DFT results

| crystal | system | functional | remark | result |
|---|---|---|---|---|
| amorphous In-Ga-Zn oxide (In:Ga:Zn = 1:4:1) | Ga atom (bonded to 4 O; to 5 O without the defect; 2.41 Å from the defect) at an O vacancy (charge 0; the missing O was bonded to 1 In and 3 Ga; nearest metals Ga at 1.5 Å, Ga at 2.0 Å, Ga at 2.4 Å, In at 2.5 Å and Ga at 3.2 Å) | HSE06 on r2SCAN geometries | such values missed their lab check; a learned potential made the glass | gallium-71 quadrupolar coupling C_Q 19.1 MHz |
| amorphous In-Ga-Zn-O (In:Ga:Zn = 3:2:1) | Ga atom (bonded to 4 O; 3.47 Å from the defect) at an O vacancy (charge 0; the missing O was bonded to 3 In; nearest metals In at 1.7 Å, In at 2.0 Å, In at 2.3 Å, Ga at 3.0 Å and Ga at 3.5 Å) | HSE06 on r2SCAN geometries | such values missed their lab check; a learned potential made the glass | gallium-71 quadrupolar coupling C_Q 22.0 MHz |
| amorphous In-Ga-Zn-O (In:Ga:Zn = 2:3:1) | Ga atom (bonded to 5 O; 3.75 Å from the defect) at an O vacancy holding two H (charge 0; as two H on metals; the missing O was bonded to 1 In and 2 Ga; nearest metals Ga at 1.8 Å, In at 2.2 Å, Ga at 2.4 Å, Ga at 3.4 Å and Ga at 3.8 Å) | HSE06 on r2SCAN geometries | such values missed their lab check; a learned potential made the glass | gallium-71 quadrupolar coupling C_Q -10.7 MHz |
| amorphous ternary oxide containing gallium and zinc in a mole ratio of 5 to 1 | Ga atom (bonded to 4 O; 3.62 Å from the defect) at an O vacancy holding one H (charge +1; as H on metal; the missing O was bonded to 2 Ga and 1 Zn; nearest metals Ga at 1.6 Å, Zn at 2.3 Å, Ga at 2.8 Å, Ga at 2.8 Å and Ga at 3.2 Å) | DFT (r2SCAN) | such values missed their lab check; a learned potential made the glass | gallium-71 quadrupolar coupling C_Q 26.7 MHz; quadrupole asymmetry parameter η 0.57 |
| Ga2O3 with an amorphous structure | Ga atom (bonded to 4 O at 1.80 to 1.92 Å), defect-free, quenched sample 5 | LAK on r2SCAN geometries | such values missed their lab check; a learned potential made the glass | gallium-71 quadrupolar coupling C_Q 27.7 MHz |
| amorphous ternary oxide containing indium and gallium in a mole ratio of 2 to 1 | Ga atom (bonded to 4 O; 3.54 Å from the defect) at interstitial H (charge -1; as a hydroxyl; nearest metals Ga at 2.4 Å, In at 2.7 Å, In at 2.8 Å, Ga at 2.8 Å and In at 3.0 Å) | LAK on r2SCAN geometries | such values missed their lab check; a learned potential made the glass; it may ionize in a larger cell; metals trap two of the electrons, and in HSE06 such forms are almost never as stable as charge +1 | gallium-71 quadrupolar coupling C_Q 27.8 MHz |
| amorphous ternary oxide containing indium and gallium in a mole ratio of 1 to 5 | Ga atom (neighbours O at 1.85, 1.85 and 1.85 Å; H at 1.59 Å; nearest metal Ga at 2.96 Å; 1.59 Å from the defect) at interstitial H (charge -1; as H on metal; nearest metals Ga at 1.6 Å, In at 2.3 Å, Ga at 3.0 Å, In at 3.1 Å and Ga at 3.2 Å) | DFT (r2SCAN) | such values missed their lab check; a learned potential made the glass; usually not the lowest form at this charge | gallium-71 quadrupolar coupling C_Q -7.4 MHz; quadrupole asymmetry parameter η 0.75 |
| amorphous ternary oxide containing indium and gallium in a mole ratio of 1 to 1 | Ga atom (bonded to 4 O; 3.77 Å from the defect) at an O vacancy holding two H (charge +2; as one H on metal and a hydroxyl; the missing O was bonded to 2 In and 1 Ga; nearest metals Ga at 1.8 Å, In at 2.3 Å, In at 2.9 Å, In at 3.7 Å and Ga at 3.7 Å) | HSE06 on r2SCAN geometries | such values missed their lab check; a learned potential made the glass | gallium-71 quadrupolar coupling C_Q -21.9 MHz |
| amorphous In-Ga-Zn-O (In:Ga:Zn = 1:1:2) | Ga atom (bonded to 4 O; 2.86 Å from the defect) at interstitial H (charge -1; as a hydroxyl; nearest metals Zn at 2.4 Å, In at 2.6 Å, In at 2.7 Å, Ga at 2.9 Å and Zn at 2.9 Å) | DFT (r2SCAN) | such values missed their lab check; a learned potential made the glass; it may ionize in a larger cell; metals trap two of the electrons, and in HSE06 such forms are almost never as stable as charge +1; includes a lasting rearrangement of the glass | gallium-71 quadrupolar coupling C_Q -10.5 MHz; quadrupole asymmetry parameter η 0.82 |
| amorphous In-Ga oxide (In:Ga = 1:2) | Ga atom (bonded to 5 O; to 4 O without the defect; 2.13 Å from the defect) at an O vacancy holding one H (charge -1; as H on metal; the missing O was bonded to 3 Ga; nearest metals Ga at 1.9 Å, Ga at 2.1 Å, Ga at 2.4 Å, Ga at 2.7 Å and Ga at 3.4 Å) | DFT (r2SCAN) | such values missed their lab check; a learned potential made the glass; it may ionize in a larger cell; metals trap two of the electrons, and in HSE06 such forms are almost never as stable as charge +1; the sign means little, as η is near 1 | gallium-71 quadrupolar coupling C_Q -15.7 MHz; quadrupole asymmetry parameter η 0.95 |
| amorphous ternary oxide containing gallium and zinc in a mole ratio of 2 to 1 | Ga atom (bonded to 4 O; 3.72 Å from the defect) at an O vacancy (charge +2; the missing O was bonded to 3 Ga and 1 Zn; nearest metals Ga at 2.4 Å, Ga at 2.4 Å, Ga at 2.5 Å, Zn at 2.7 Å and Zn at 3.0 Å) | DFT (r2SCAN) | such values missed their lab check; a learned potential made the glass; includes a lasting rearrangement of the glass | gallium-71 quadrupolar coupling C_Q -19.1 MHz; quadrupole asymmetry parameter η 0.84 |
| amorphous In-Ga-Zn-O (In:Ga:Zn = 5:1:3) | Ga atom (bonded to 4 O; 3.65 Å from the defect) at an O vacancy holding one H (charge -1; as H on metal; the missing O was bonded to 2 In and 2 Zn; nearest metals Zn at 1.7 Å, Zn at 2.0 Å, In at 2.3 Å, In at 2.4 Å and Ga at 3.5 Å) | DFT (r2SCAN) | such values missed their lab check; a learned potential made the glass; it may ionize in a larger cell; metals trap two of the electrons, and in HSE06 such forms are almost never as stable as charge +1 | gallium-71 quadrupolar coupling C_Q -6.8 MHz; quadrupole asymmetry parameter η 0.23 |